rhombohedral BaSrTi$_{2}$O$_{6}$ (BST 50/50) in #160
functional: PBEsol0
remark: doubtful: it includes the strain energy of another functional's geometry
energy of mixing from BaTiO3 and SrTiO3 in the R3m structure: 9.768 meV/atom